First-principles data

crystal & symmetry & theory & result \\
\hline
Ba1 C2 Ca1 O6 & C2/c & r²SCAN & electron effective mass at 17° from the normal to the ab plane 1.7 m0; electron effective mass in a direction tilted 17 degrees from the a axis 2.5 m0; electron effective mass along the b axis 4.7 m0 \\
Ba3 O9 Sb2 Sr1 & P-3m1 & r²SCAN & in-plane electron effective mass m*ab 0.28 m0; me*[001] 0.51 m0 \\
Br6 In1 Li1 U1 & P-31c & r2SCAN+U & in-plane electron effective mass m*ab 14 m0; me*[001] 22 m0 \\
Ra3SrZn2W2O12 & R3m & r²SCAN & in-plane electron effective mass m*ab 1.6 m0; me*[001] 1.6 m0 \\
scheelite-type NaLaMo2O8 & I-4 & r²SCAN & in-plane electron effective mass m*ab 2.1 m0; me*[001] 25 m0 \\
Cu2 F5 K1 & C2/c & r²SCAN & electron effective mass along a direction 20° from [101] 4.3 m0; electron effective mass along the b axis 6.6 m0; electron effective mass along a direction 6° from [10−1] 50 m0 \\
Cr1 La1 Mo1 O6 & P-31c & r2SCAN+U & in-plane electron effective mass m*ab 2.9 m0; me*[001] 2.0 m0 \\
Y4GaSbS9 & Aea2 & r²SCAN & electron effective mass along the b axis 1.9 m0; me*[001] 3.0 m0; electron effective mass along the a axis 8.4 m0 \\
Ag1 Cs2 S6 U2 & C2/m & r2SCAN+rVV10 & electron effective mass along the b axis 3.2 m0; electron effective mass along the a axis 4.6 m0 \\
F1 In1 O3 Sr2 & P4/nmm & r²SCAN & in-plane electron effective mass m*ab 0.33 m0; me*[001] 0.54 m0 \\
O4 Sc1 V1 & C2/m & r²SCAN & electron effective mass along the b axis 0.93 m0; electron effective mass along a direction 10° from [101] 2.9 m0; electron effective mass along a direction 23° from [10−1] 8.1 m0 \\
Cu1 Ge1 Nd3 S7 & P63 & r²SCAN & in-plane electron effective mass m*ab 0.93 m0; me*[001] 0.66 m0 \\
Cd2 Cs1 K1 P2 & P-3m1 & r2SCAN+rVV10 & in-plane electron effective mass m*ab 0.074 m0; me*[001] 0.36 m0 \\
C10H8Br2CdCl2N2 & P21/c & r2SCAN+rVV10 & electron effective mass in a direction tilted 28 degrees from the a axis 3.9 m0; electron effective mass along a direction 11° from [10−1] 4.7 m0 \\
Au1 Br3 Cs4 & Cmmm & r2SCAN+rVV10 & electron effective mass along the a axis 0.52 m0; me*[001] 0.57 m0; electron effective mass along the b axis 3.0 m0 \\
CsSbPoO6 & Imma & r²SCAN & electron effective mass along the a axis 0.32 m0; me*[001] 0.33 m0; electron effective mass along the b axis 0.33 m0 \\
Al1 I4 Li1 & I-4 & r2SCAN+rVV10 & in-plane electron effective mass m*ab 0.92 m0; me*[001] 0.90 m0 \\
LiTlTc2O8 & C2/m & r²SCAN & electron effective mass along the b axis 1.8 m0; electron effective mass along a direction 22° from [10−1] 1.8 m0; electron effective mass along a direction 15° from [101] 2.0 m0 \\
ZnTiN2 & Pna21 & r²SCAN & electron effective mass along the b axis 1.0 m0; me*[001] 1.1 m0; electron effective mass along the a axis 1.3 m0 \\
Cl6 Hg1 Rb2 Tc1 & C2/m & r2SCAN+rVV10 & electron effective mass along the b axis 1.5 m0; electron effective mass at 15° from the normal to the ab plane 40 m0 \\
Cs5AuP2 & P63/mmc & r2SCAN+rVV10 & in-plane electron effective mass m*ab 0.48 m0; me*[001] 0.34 m0 \\
Al1 Cu1 O8 S2 & C2/m & r²SCAN & electron effective mass along a direction 4° from [101] 0.54 m0; electron effective mass along the b axis 0.71 m0; electron effective mass along a direction 8° from [10−1] 0.76 m0 \\
C16H18Br2N2NiO2S4 & P-1 & r2SCAN+rVV10 & electron effective mass in a direction tilted 14 degrees from the a axis 3.8 m0; electron effective mass along a direction 9° from [1−1−1] 9.8 m0; electron effective mass along a direction 13° from [11−1] 16 m0 \\
K3 Po3 Se1 Ta1 & R3m & r2SCAN+rVV10 & in-plane electron effective mass m*ab 0.89 m0; me*[001] 2.3 m0 \\